DFT results

Crystal, System, Functional, Remark, Harmonic vibrational frequency (intensity-weighted average) [1/cm]
α-cristobalite SiO2(101) slab bearing 4.9 single silanols (≡Si-OH) per square nanometer of surface, "band of the rock of CH3 bonded to C (mixed with the rock of CH2 bonded to C and O; the highest in wavenumber of 3 such; 3 modes per cell) at the reacting site after the step O-H* + Hf(OEt)4 → O-Hf(OEt)3* + EtOH, A_cell = 1.6 nm²", rev-vdW-DF2, such values missed their lab check in r2SCAN+rVV10; the product may have lower forms, 1142